Calculated properties

vdW-DF2 run on AlPS4 (C2/m), neutral P interstitial, 48-atom cell finished: computed HOMO-LUMO gap = 0.540 eV
r²SCAN0 run on Li₂CuO₂ (lithium copper oxide) (C2/m), selenium at the oxygen position, 1 in 12 finished: computed HOMO-LUMO gap = 3.381 eV, M_tot per cell = 6 Bohr magnetons, max. atomic spin moment ms = 0.759 Bohr magnetons
N12 run on AuOCl (R-3), hydrogen at the oxygen position, 1 in 12 finished: computed HOMO-LUMO gap = 0.252 eV
HSE run on In₇GaAsSb₇ (Cm), phosphorus at the antimony position (site 1 of 7), 1 in 21 finished: computed HOMO-LUMO gap = 0.088 eV
rev-vdW-DF2 run on In₄GaPSb₄ (Cm) finished: computed HOMO-LUMO gap = 0.128 eV
DFT-LDA run on AgGaSeTe (I2₁2₁2₁), copper at the silver position, 25% Cu finished: computed HOMO-LUMO gap = 0.130 eV
HSE run on ZrSi₃O₈ (Cmmm), neutral oxygen-site vacancy (next to 3 Si), 24-atom cell finished: computed HOMO-LUMO gap = 2.247 eV
HSE06+D3(BJ) run on SrBi₂S₄ (strontium bismuth sulfide) (R-3m), tin at the bismuth position, 1 in 8 finished: computed HOMO-LUMO gap = 0.551 eV, M_tot per cell = 1 Bohr magnetons, max. atomic spin moment ms = 0.235 Bohr magnetons
vdW-DF-cx run on Hf₃Au₂Al intermetallic (Fd-3m), cadmium at the gold position, 1 in 8 finished: computed HOMO-LUMO gap = 0.000 eV
SOGGA run on SbTe (P-3m1) finished: computed HOMO-LUMO gap = 0.000 eV
DFT-LDA run on Cd₃Zn₂Se₃Te₂ (P1), bismuth at the selenium position (next to 4 Cd), 1 in 9 finished: computed HOMO-LUMO gap = 0.000 eV
DD-RSH-CAM run on NaSnGaF₆ (sodium tin gallium fluoride) (P312), neutral fluorine self-interstitial, 27-atom cell finished: computed HOMO-LUMO gap = 4.178 eV, M_tot per cell = 1 Bohr magnetons, max. atomic spin moment ms = 0.244 Bohr magnetons
DFT-LDA run on CdHg3STe3 (Pmm2) finished: computed HOMO-LUMO gap = 0.000 eV
HSE run on GaAl₇As₄Sb₄ (R3), neutral gallium-on-arsenic antisite defect (next to 3 Al and 1 Ga), 32-atom cell finished: computed HOMO-LUMO gap = 0.000 eV
r²SCAN run on MgAuF₅ (magnesium gold fluoride) (P-1), iron at the magnesium position, 1 in 4 finished: computed HOMO-LUMO gap = 0.333 eV
GGA-PBEsol run on InGa₅AlSb₇ (indium gallium aluminum antimonide) (Cm), neutral antimony-on-gallium antisite defect (site 4 of 5), 28-atom cell finished: computed HOMO-LUMO gap = 0.000 eV